We ran MACE-MPA-0 (machine-learned potential) on Zr₂NbCN₂ (No. 8) (Cm site ordering, fraction of unlike pairs = 56%) and found that its ΔE_f is -0.93 eV per atom. We ran r2SCAN on CrFePt₂Cd₂ (No. 160) (remark: not the ground state; doubtful: it includes the strain energy of another functional's geometry) and found that its ΔE_f is 0.05 eV per atom. We ran PBE on NbSi₂ (No. 225) and found that its ΔE_f is 0.34 eV per atom. As measured, NbSi2 (hexagonal, P6222) has a formation enthalpy of -138.1 kJ/mol, or -0.4771 eV/atom (298 K). We ran MACE-MPA-0+D3(BJ) (machine-learned potential) on PbMg₂I₆ (No. 160) and found that its ΔE_f is -1.24 eV per atom. When V₃PtSi₄ (No. 6) is calculated with PET-OMat-S (machine-learned potential), the ΔE_f is -0.32 eV per atom. When Sr₂SnZrO₆ (No. 123) is calculated with optB88-vdW (remark: doubtful: it includes the strain energy of another functional's geometry), the ΔE_f is -3.07 eV per atom. We ran PET-MAD-S 1.6 (machine-learned potential) on SrAgSeBr (No. 129) and found that its ΔE_f is -1.47 eV per atom. We ran PBE+D3(BJ) on ordered Mo₀.₇₅W₀.₂₅Se₂ (No. 25) and found that its ΔE_f is -0.65 eV per atom. We ran optB86b-vdW on H4FePtO4 (P2/m) (remark: doubtful: it includes the strain energy of another functional's geometry) and found that its ΔE_f is -0.65 eV per atom. We ran PBE on marcasite-type CrSb₂ (remark: not the ground state; doubtful: it includes the strain energy of another functional's geometry) and found that its ΔE_f is 0.11 eV per atom. We ran PBE+U on EuRhBC (No. 76) and found that its ΔE_f is -0.12 eV per atom. When TiTa₂NbC₄ (No. 12) is calculated with r2SCAN, the ΔE_f is -0.84 eV per atom. We ran r2SCAN+rVV10 on ordered Ba₀.₅Sr₀.₅TiO₃ (No. 38) (remark: doubtful: it includes the strain energy of another functional's geometry) and found that its ΔE_f is -3.53 eV per atom. When InBAsSb (Pmm2) is calculated with PBEsol, the ΔE_f is 0.30 eV per atom. When CSi₅ (No. 156) is calculated with PET-OMAD-S (machine-learned potential), the ΔE_f is 0.24 eV per atom. When Zr₂N₂O (No. 139) is calculated with MACE-MPA-0 (machine-learned potential), the ΔE_f is -2.07 eV per atom.